{"formula": "ZnIn2S4", "sg": "Fd-3m, cubic", "case": "neutral indium vacancy defect (Vac(In)), supercell of 28 atoms", "xc": "LDA", "remark": "doubtful", "total spin magnetic moment of the cell [μB]": 0.993}
{"formula": "WMo3S6Se2", "sg": "P3m1, trigonal", "case": "arsenic dopant on a sulfur site (As(S)) (site 4 of 6), 1/18 substitution", "xc": "PBE+D3(BJ)", "remark": "doubtful", "total spin magnetic moment of the cell [μB]": 0.124, "largest on-site spin moment [μB]": 0.021}
{"formula": "Mg3SSe2", "sg": "Imm2, orthorhombic", "case": "copper dopant on a magnesium site (Cu(Mg)) (next to 1 S and 3 Se), 1/15 substitution", "xc": "PBEsol", "remark": "doubtful", "total spin magnetic moment of the cell [μB]": 0.999}
{"formula": "Pb3GeSi3C5", "sg": "P3m1, trigonal", "case": "bismuth dopant on a lead site (Bi(Pb)) (site 1 of 3), 1/9 substitution", "xc": "vdW-DF-C09", "remark": "doubtful", "total spin magnetic moment of the cell [μB]": 0.132, "largest on-site spin moment [μB]": 0.023}
{"formula": "SnSi5C6", "sg": "P3m1, trigonal", "case": "nitrogen dopant on a carbon site (N(C)) (site 1 of 6), 4.17% N-doped", "xc": "PBEsol", "remark": "doubtful", "total spin magnetic moment of the cell [μB]": 0.397, "largest on-site spin moment [μB]": 0.009}
{"formula": "Sn2GeSSe5", "case": "indium dopant on a tin site (In(Sn)) (next to 2 S and 4 Se) in a sheet, 7.14% In-doped", "xc": "r²SCAN+rVV10", "remark": "doubtful", "total spin magnetic moment of the cell [μB]": 1}
{"formula": "MoTe2", "case": "neutral Mo vacancy in a sheet, 36-atom cell", "xc": "LDA", "remark": "doubtful", "total spin magnetic moment of the cell [μB]": 0.488, "largest on-site spin moment [μB]": 0.070}
{"formula": "cotunnite (PbCl2)", "sg": "Pnma, orthorhombic", "case": "antimony dopant on a lead site (Sb(Pb)), 25% Sb-doped", "xc": "SCAN", "remark": "doubtful", "total spin magnetic moment of the cell [μB]": 0.200, "largest on-site spin moment [μB]": 0.074}
{"formula": "β-Si3N4", "case": "neutral silicon vacancy defect (Vac(Si)), supercell of 28 atoms", "xc": "PBE", "total spin magnetic moment of the cell [μB]": 3.986}
{"formula": "C15b ZrNi5", "case": "neutral nickel vacancy defect (Vac(Ni)) (16-fold site), supercell of 24 atoms", "xc": "PBE", "total spin magnetic moment of the cell [μB]": 0.566, "largest on-site spin moment [μB]": 0.099}
{"formula": "Li2CN2", "sg": "I4/mmm, tetragonal", "case": "sulfur dopant on a nitrogen site (S(N)), 1/18 substitution", "xc": "LDA", "remark": "doubtful: the moment doesn't fit the electron count, so bands are partly filled on this k-mesh", "total spin magnetic moment of the cell [μB]": 0.606, "largest on-site spin moment [μB]": 0.308}
{"formula": "Li16Nb2N8O", "sg": "R-3", "case": "S substituting for N (site 1 of 2), 1 in 8", "xc": "RPBE", "total spin magnetic moment of the cell [μB]": 1, "largest on-site spin moment [μB]": 0.274}